According to r²SCAN, an O atom (bonded to 2 In and 1 Zn at 1.98 to 2.10 Å) in reduced-density amorphous InGaZnO4 (ρ = 5.53 g cm⁻³) (defect-free, quenched sample 7) (remark: such values missed their lab check; a learned potential made the glass) has an oxygen-17 quadrupolar coupling C_Q of 4.80 MHz and an electric field gradient asymmetry parameter of 0.60.